## orthorhombic MoCs2O4
DFT-HSE06 results
calculated E_g: 6.19 eV

## AgRhTi4 (P4/mmm)
DFT-r2SCAN results
calculated E_g: 0.00 eV

## SnCs2Br6 (P-3m1)
DD-r2SCANH with spin-orbit coupling results
calculated E_g: 3.61 eV

## MgGa3N3 (P3m1)
DFT-HSE06 results
calculated E_g: 2.74 eV